Computed values

LaSeF (P63/mmc) (+2% biaxial strain in the (0001) plane, other dimensions held) was studied in DFT (PBEsol) (remark: without LO-TO splitting), where its highest zone-center phonon frequency equals 267 cm⁻¹.
Within r²SCAN+D3(BJ), C8H8Fe2N8O4S2 (P-1) (at 0.5 GPa) (remark: doubtful: a label or description may not fit the structure that was computed; without LO-TO splitting) is found to have a highest zone-center phonon frequency of 3221 cm⁻¹.
V4Pd3Pt (Fmm2) was studied in MACE-MPA-0 (machine-learned potential) (remark: without LO-TO splitting), where its highest zone-center phonon frequency equals 212 cm⁻¹.
Within PET-OMat-S (machine-learned potential), In2Sc2YN5 (I4/mmm) (remark: without LO-TO splitting) is found to have a highest zone-center phonon frequency of 592 cm⁻¹.
PtCuAl2 (Imm2) was studied in MACE-MPA-0 (machine-learned potential) (remark: without LO-TO splitting), where its highest zone-center phonon frequency equals 334 cm⁻¹.
Sn3Zn3Se5Te (C2/m) was studied in PET-OMAD-S (machine-learned potential) (remark: without LO-TO splitting), where its highest zone-center phonon frequency equals 168 cm⁻¹.
Within r²SCAN+rVV10, Au2Ca2STeF2 (P4mm) (remark: without LO-TO splitting) is found to have a highest zone-center phonon frequency of 327 cm⁻¹.
SrAl2PtO6 (R-3) was studied in MACE-MPA-0 (machine-learned potential) (remark: without LO-TO splitting), where its highest zone-center phonon frequency equals 603 cm⁻¹.
Pd5Fe (P4/mmm) was studied in SevenNet-l3i5 (machine-learned potential) (remark: without LO-TO splitting), where its highest zone-center phonon frequency equals 444 cm⁻¹.
Within PET-OMat-S (machine-learned potential), GaMg2Zr (I4/mmm) (remark: without LO-TO splitting) is found to have a highest zone-center phonon frequency of 298 cm⁻¹.
Within rVV10, C6H9GaF3NO (P21/c) (remark: without LO-TO splitting) is found to have a highest zone-center phonon frequency of 3493 cm⁻¹.
MgZn2La4 (R-3m) was studied in hybrid DFT (HSE06) (remark: without LO-TO splitting), where its highest zone-center phonon frequency equals 204 cm⁻¹.
Within MACE-MPA-0 (machine-learned potential), Al4In2PSb5 (Cm) (remark: without LO-TO splitting) is found to have a highest zone-center phonon frequency of 381 cm⁻¹.
Zr2Hf2CN3 (P3m1) was studied in DFT (PBEsol) (remark: without LO-TO splitting), where its highest zone-center phonon frequency equals 693 cm⁻¹.
Within PET-OMat-S (machine-learned potential), PdNi3Ca2Ge2P2 (C2) (remark: without LO-TO splitting) is found to have a highest zone-center phonon frequency of 321 cm⁻¹.
Co2NbTi3 (P4/mmm) was studied in PET-OMat-S (machine-learned potential) (remark: without LO-TO splitting), where its highest zone-center phonon frequency equals 309 cm⁻¹.
Within MACE-MPA-0 (machine-learned potential), Ti3GeN2 (P63/mmc) (remark: without LO-TO splitting) is found to have a highest zone-center phonon frequency of 545 cm⁻¹.
Within GFN1-xTB (tight binding), ordered Ge0.75Si0.25 (P21/m) (ε_biax = -1% in the (001) plane) (remark: without LO-TO splitting) is found to have a highest zone-center phonon frequency of 435 cm⁻¹.
TiPbSe3 (Amm2) was studied in MACE-MPA-0 (machine-learned potential) (remark: without LO-TO splitting), where its highest zone-center phonon frequency equals 236 cm⁻¹.
Within DFT (PBEsol), Ni3Co4Ir (P3m1) (remark: without LO-TO splitting) is found to have a highest zone-center phonon frequency of 299 cm⁻¹.
Within DFT (PBEsol), SnCu2SbBi2 (Cm) (remark: without LO-TO splitting) is found to have a highest zone-center phonon frequency of 166 cm⁻¹.
Within MACE-MPA-0 (machine-learned potential), RbIrAsO6 (P312) (remark: without LO-TO splitting) is found to have a highest zone-center phonon frequency of 640 cm⁻¹.
Cu3Rh5 (Cmmm) was studied in MACE-MPA-0 (machine-learned potential) (remark: without LO-TO splitting), where its highest zone-center phonon frequency equals 219 cm⁻¹.
Within SevenNet-0 (machine-learned potential), InPt2Er2 (P4/mbm) (remark: without LO-TO splitting) is found to have a highest zone-center phonon frequency of 130 cm⁻¹.
NaKPH (P3m1) was studied in PET-OMat-S (machine-learned potential) (remark: without LO-TO splitting), where its highest zone-center phonon frequency equals 2150 cm⁻¹.
Ni2Fe (P2/m) was studied in MACE-MPA-0 (machine-learned potential) (remark: without LO-TO splitting), where its highest zone-center phonon frequency equals 255 cm⁻¹.
Within SevenNet-0 (machine-learned potential), NdCN2F (Cmcm) (remark: without LO-TO splitting) is found to have a highest zone-center phonon frequency of 2043 cm⁻¹.
C24H16 (P21) (at 8 GPa) was studied in r²SCAN+D3(BJ) (remark: doubtful: the cell isn't fully relaxed; without LO-TO splitting), where its highest zone-center phonon frequency equals 3303 cm⁻¹.
ZnLaGe (P63/mmc) was studied in SevenNet-l3i5 (machine-learned potential) (remark: without LO-TO splitting), where its highest zone-center phonon frequency equals 209 cm⁻¹.
Within DFT (PBEsol), Co2In3 (P-3m1) (remark: without LO-TO splitting) is found to have a highest zone-center phonon frequency of 229 cm⁻¹.
Within SevenNet-l3i5+D3(BJ) (machine-learned potential), GaCa2BaO4F (I4/mcm) (remark: without LO-TO splitting) is found to have a highest zone-center phonon frequency of 644 cm⁻¹.
Within rVV10, GaMn6Ge (P4/mmm) (remark: not the ground state; without LO-TO splitting) is found to have a highest zone-center phonon frequency of 299 cm⁻¹.